## Be-doped polar orthorhombic HfO2 (Pca2₁) with Be on 3.12% of cation sites and charge-compensating vacancies on 1.56% of O sites, (111) film at +2% biaxial strain, one quasi-random Hf31BeO63 cell
DFT-PBEsol results
remark: not checked against measurements
average low-frequency dielectric constant at constant strain: 24.5
through-thickness static dielectric constant at fixed strain: 24.1
direction-averaged optical permittivity: 5.02
static relative permittivity εr along the long axis a at constant strain: 20.7
low-frequency dielectric constant along [010], clamped cell: 26.7
ε33^S (static, polar axis c): 26.1

## free-standing (111) slab of monoclinic (P21/c) HfO2 with 5 cation layers, with 1 HCl taken up on each face per 49 Å² cell
one-shot HSE06 on r2SCAN+rVV10 orbitals and geometries results
remark: not checked against measurements; sensitive to the arrangement of H; the k-mesh can miss a band edge
mean IE of the two faces: 8.48 eV
mean electron affinity of the two faces: 2.91 eV
calculated bandgap (counting any surface states): 5.6 eV

## am-InGaZnO4, Ga atom (with a share of the trapped electrons; neighbours O at 1.82, 1.95 and 1.95 Å; nearest metal Zn at 2.81 Å; 1.39 Å from the defect) at an O vacancy (charge 0; the missing O was bonded to 2 In, 1 Ga and 1 Zn; nearest metals Ga at 1.4 Å, In at 2.0 Å, Zn at 2.5 Å, In at 2.7 Å and Zn at 3.2 Å)
DFT (r2SCAN) results
remark: not checked against measurements; a learned potential made the glass; with the core hole its sign may differ
ΔEB(Ga 1s, initial state) with respect to the pristine-film Ga average: 0.03 eV
initial-state ΔBE(Ga 1s) vs. the same atom without the defect: -0.04 eV

## the reactant complex of the gas-phase ligand exchange MoF6 + Al(C2H5)3 → Mo(C2H5)F5 + Al(C2H5)2F, singlet
ωB97X-D3(BJ) results
relative entropy at 298 K and 1 bar (vs. separated reactants): -145.9 J/(mol K)
Σq_Hirshfeld (atoms of reactant 1): 0.19 e